- CoIn3 (space group P4_2/mnm), +2.25% strain applied along the [110] axis: PET-OMat-S (machine-learned potential) energy relative to the unstrained cell 2.637 meV/atom, uniaxial stress, positive in tension 1.788 GPa
- YNbSe4 (space group C2/c), +2.25% biaxial strain in the (100) plane, other dimensions held: MACE-MPA-0 (machine-learned potential) energy relative to the unstrained cell 8.380 meV/atom, mean in-plane stress, positive in tension 2.270 GPa
- huanzalaite (magnesium tungstate), -1.5% strain applied along the [010] axis: GGA-PBEsol energy relative to the unstrained cell 1.475 meV/atom, uniaxial stress, positive in tension -2.522 GPa
- CdHgOTe (space group P-4), (001)-plane biaxial strain: -0.75%: r²SCAN energy relative to the unstrained cell 0.303 meV/atom, mean in-plane stress, positive in tension -0.254 GPa
- Nb7Mo (space group P4/mmm), (110)-plane biaxial strain: -0.75%: PET-MAD-S 1.6 (machine-learned potential) energy relative to the unstrained cell 0.861 meV/atom, mean in-plane stress, positive in tension -0.909 GPa
- pseudowollastonite-type strontium metasilicate, (010)-plane biaxial strain: -1.5%: rigid-ion Morse (force field) energy relative to the unstrained cell 2.029 meV/atom, mean in-plane stress, positive in tension -1.422 GPa
- Y2NbVO8 (space group I-4m2), +1% (110) biaxial strain, out-of-plane dimension fixed: GGA-PBEsol energy relative to the unstrained cell 2.407 meV/atom, mean in-plane stress, positive in tension 3.036 GPa
- ordered In0.25Al0.75S (space group P6_3mc), (0001)-plane biaxial strain: +3%: HSE06+D3 (remark: doubtful: two programs disagree under rev-vdW-DF2) energy relative to the unstrained cell 15.78 meV/atom
- ordered Si0.5Ge2.5N4 (space group Pm), applied [001]–[010] shear of +3.6%: GGA-PBEsol energy relative to the unstrained cell 3.371 meV/atom, shear stress 2.454 GPa
- In2GaBNP3 (space group P1), +2% biaxial strain in the (010) plane, other dimensions held: SevenNet-0+D3(BJ) (machine-learned potential) energy relative to the unstrained cell 8.546 meV/atom, mean in-plane stress, positive in tension 3.777 GPa
- Ag2SnS2Te (space group Cmc2_1), +1.5% strain applied along the [100] axis: GGA-PBEsol energy relative to the unstrained cell 0.749 meV/atom, uniaxial stress, positive in tension 0.629 GPa
- AgCuCdSiTe4 (space group I-4), (001)-plane biaxial strain: -0.8%: DFT-LDA energy relative to the unstrained cell 0.679 meV/atom, mean in-plane stress, positive in tension -0.471 GPa